Simulation summary

formula & space group & system & functional & remark & electron effective mass [mₑ] \\
\hline
NaLiNb$_{2}$O$_{6}$ & No. 146 & (0001) biaxial strain, ε = +3.6% & PBEsol & doubtful & 1.28 \\
Rb$_{3}$Na$_{2}$Br$_{5}$ & No. 139 & - & r2SCAN+D3(BJ) & - & 0.38 \\
ReO3-type aluminium trifluoride & - & (001) biaxial strain, ε = -2% & PBEsol & - & 0.55 \\
RbSO2F & P21/m & - & mBJ & doubtful & 1.91 \\
ScInO$_{3}$ & No. 167 & - & PBEsol & - & 0.33 \\
KCuTiN2 & P-4m2, no. 115 & - & PBE & - & 0.87 \\
BiSbSTe$_{2}$ & No. 160 & (0001) biaxial strain, ε = -2% & LDA & doubtful: the gap is so narrow that the bands may be inverted & 0.11 \\
K$_{2}$Zn$_{3}$P$_{2}$Br$_{2}$ & No. 46 & [001], [100] shear strain component = +4.5% & PBE & - & 0.28 \\
SnGeSiO$_{6}$ & No. 3 & - & PBE & - & 0.48 \\
Al$_{5}$P$_{4}$As & No. 44 & -3% strain along [100], no Poisson relaxation & r2SCAN & doubtful & 0.32 \\
PbTiO2Se & Pmm2 & - & PBE & - & 0.21 \\
ScGa$_{3}$O$_{6}$ & No. 146 & - & PBEsol & - & 0.31 \\
SnZrSe$_{4}$ & No. 82 & (001) biaxial strain, ε = +3% & r2SCAN & - & 0.67 \\
anti-Ruddlesden–Popper Ca4As2O & I4/mmm & +2% uniaxial strain along [001], other dimensions held & PBE+D3 & - & 0.26 \\
cubic CsO$_{4}$Cl & No. 216 & uniaxially strained by +0.5% along [110] & PBE+D3(BJ) & - & 0.57 \\
Cs$_{3}$ZnCl$_{5}$ & No. 140 & uniaxially strained by +1.5% along [110] & PBEsol & - & 0.42 \\